First-principles data

Compound, Space group, Method, Remark, Formation energy per atom [eV per atom]
RhPtAl₂, P4/mmm, PBE, doubtful: it includes the strain energy of another functional's geometry, -0.96
Si₃P₄, P6₃, LDA, doubtful: it includes the strain energy of another functional's geometry, 0.07
TiReS₂Se₂, R3m, PBE+D3(BJ), -, -0.72
Mg₃Cu₃Sb₄, P4̄3m, PBE, -, -0.02